Simulation summary

At the GGA-PBEsol level, Na substituting for Sn (Na(Sn)) in Ti3Sn (space group Pm-3m) (1-in-8 replacement) shows a ΔE_sub of 3.70 eV.
At the MS0 level, As substituting for N (site 2 of 2) in Zn3N2 (space group Ia-3) (1 in 16) (remark: doubtful: it includes the strain energy of another functional's geometry) shows a ΔE_sub of 0.73 eV.
According to LDA, Zn substituting for In (site 3 of 5) in In5AlN5As (space group P1) (1 in 10) (remark: doubtful: it includes the strain energy of another functional's geometry) has a ΔE_sub of 0.28 eV.
At the GGA-PBEsol level, substitutional Se (Se(B)) (7-fold site) in α-elemental boron (space group R-3m) (1-in-48 replacement) shows a ΔE_sub of 4.96 eV.